Computed values

With LC-ωPBE-D3(BJ)/SMD//B3LYP-D4, we obtain for Si–N bond cleavage by aqueous OH⁻ in the silicon nitride cluster model Si(NH$_2$)$_2$(OH)-NHSiH$_3$ (1 further explicit water, etchant at 1 mol/L, associative path) (remark: this method missed its lab check; with so few waters the separated reactants lie too high, so the etchant seems too reactive) a Gibbs energy of the reactant complex relative to the separated reactants (25 °C) of -3.1 kJ/mol, a Gibbs energy of the first transition state relative to the separated reactants (Si-O forms, 25 °C) of 48.0 kJ/mol, a Gibbs energy of the intermediate relative to the separated reactants (adduct, 25 °C) of 18.3 kJ/mol, a Gibbs energy of the second transition state relative to the separated reactants (Si-N breaks and 2 H transfers, 25 °C) of 44.3 kJ/mol and a Gibbs energy of the product complex relative to the separated reactants (25 °C) of -24.5 kJ/mol.

With ωB97M-V/SMD//B3LYP-D4, we obtain for the aqueous cleavage of the Ge-Si bond of GeH-Si at a corner of a ten-atom cage cut from silicon and capped with H, as on a (111) face, with Si elsewhere (a cluster model of SiGe) by OH⁻ (3 further explicit waters, etchant at 1 mol/L, direct path with no adduct) (remark: this method missed its lab check) a Gibbs energy of the reactant complex relative to the separated reactants (25 °C) of 28.7 kJ/mol, a Gibbs energy of the intermediate relative to the separated reactants (with the bond broken and a new group on the center, 25 °C) of 106.6 kJ/mol, a Gibbs energy of the second transition state relative to the separated reactants (H transfer, 25 °C) of 128.3 kJ/mol and a Gibbs energy of the product complex relative to the separated reactants (25 °C) of 45.5 kJ/mol.

With DLPNO-CCSD(T)/CBS//B3LYP-D4 plus ωB97M-V/SMD solvation, we obtain for the Si–H bond-breaking reaction of the model silicon cluster Si(SiH$_3$)$_3$-H with HF$_2$⁻ in water (3 further explicit waters, etchant at 1 mol/L, associative path) (remark: this method missed its lab check) a Gibbs energy of the reactant complex relative to the separated reactants (25 °C) of 31.4 kJ/mol, a Gibbs energy of the first transition state relative to the separated reactants (Si-F forms and 2 H transfers, 25 °C) of 86.1 kJ/mol, a Gibbs energy of the intermediate relative to the separated reactants (adduct, 25 °C) of 75.8 kJ/mol, a Gibbs energy of the second transition state relative to the separated reactants (Si-H breaks and H transfer, 25 °C) of 95.5 kJ/mol and a Gibbs energy of the product complex relative to the separated reactants (25 °C) of -21.7 kJ/mol.

With LC-ωPBE-D3(BJ)/SMD//B3LYP-D4, we obtain for the aqueous oxidation of the Si-Si bond of SiH-Si under the dimer of a nine-atom cage cut from Si(100) and capped with H (a cluster model of silicon) by H2O2 (3 further explicit waters, etchant at 1 mol/L, multistep oxidation) (remark: this method missed its lab check) a Gibbs energy of the reactant complex relative to the separated reactants (25 °C) of 27.6 kJ/mol, a Gibbs energy of the intermediate relative to the separated reactants (with the bond whole, 25 °C) of 104.9 kJ/mol, a Gibbs energy of the second transition state relative to the separated reactants (Si-O forms, Si-Si breaks, O-O breaks and 2 H transfers, 25 °C) of 156.1 kJ/mol and a Gibbs energy of the product complex relative to the separated reactants (25 °C) of -442.6 kJ/mol.

With PBE0-D3(BJ)/SMD//B3LYP-D4, we obtain for the wet-etch step in which aqueous OH⁻ breaks the Si-N bond of the SiCN cluster model Si(NH$_2$)$_3$-N(CH$_3$)SiH$_3$ (3 further explicit waters, etchant at 1 mol/L, associative path) (remark: this method missed its lab check) a Gibbs energy of the reactant complex relative to the separated reactants (25 °C) of 26.7 kJ/mol, a Gibbs energy of the first transition state relative to the separated reactants (Si-O forms, 25 °C) of 67.7 kJ/mol, a Gibbs energy of the first intermediate relative to the separated reactants (adduct, 25 °C) of 44.9 kJ/mol, a Gibbs energy of the second transition state relative to the separated reactants (H transfer, 25 °C) of 46.6 kJ/mol, a Gibbs energy of the second intermediate relative to the separated reactants (adduct, 25 °C) of 13.5 kJ/mol and a Gibbs energy of the third intermediate relative to the separated reactants (adduct, 25 °C) of 62.9 kJ/mol.

Calculations on the aqueous cleavage of the Si-O bond of SiF3-OPO(OH)2 (a cluster model of phosphosilicate glass) by OH⁻ (3 further explicit waters, etchant at 1 mol/L, associative path) with PBE0-D3(BJ)/SMD//B3LYP-D4 (remark: this method missed its lab check) yield a Gibbs energy of the reactant complex relative to the separated reactants (25 °C) of -91.3 kJ/mol, a Gibbs energy of the first transition state relative to the separated reactants (Si-O forms and H transfer, 25 °C) of -81.4 kJ/mol, a Gibbs energy of the intermediate relative to the separated reactants (adduct, 25 °C) of -129.7 kJ/mol, a Gibbs energy of the second transition state relative to the separated reactants (Si-O breaks, 25 °C) of -103.9 kJ/mol and a Gibbs energy of the product complex relative to the separated reactants (25 °C) of -128.7 kJ/mol.

Calculations on the aqueous cleavage of the Ge-Si bond of Ge(OSiH3)3-SiH3 (a cluster model of SiGe under its native oxide) by HF (3 further explicit waters, etchant at 1 mol/L, direct path with no adduct) with r²SCAN-D4/SMD//B3LYP-D4 (remark: this method missed its lab check) yield a Gibbs energy of the reactant complex relative to the separated reactants (25 °C) of 25.7 kJ/mol, a Gibbs energy of the transition state relative to the separated reactants (Ge-F forms, Ge-Si breaks and 4 H transfers, 25 °C) of 168.1 kJ/mol and a Gibbs energy of the product complex relative to the separated reactants (25 °C) of 2.3 kJ/mol.

With ωB97M-V/SMD//B3LYP-D4, we obtain for NH$_3$ attack on Si(OH)$_3$-OH in water with cleavage of the Si-O bond (3 further explicit waters, etchant at 1 mol/L, associative path) (remark: this method missed its lab check) a Gibbs energy of the reactant complex relative to the separated reactants (25 °C) of 12.6 kJ/mol, a Gibbs energy of the first transition state relative to the separated reactants (Si-N forms, 25 °C) of 54.1 kJ/mol, a Gibbs energy of the first intermediate relative to the separated reactants (adduct, 25 °C) of 41.7 kJ/mol, a Gibbs energy of the second intermediate relative to the separated reactants (adduct, 25 °C) of 110.5 kJ/mol and a Gibbs energy of the product complex relative to the separated reactants (25 °C) of 45.0 kJ/mol.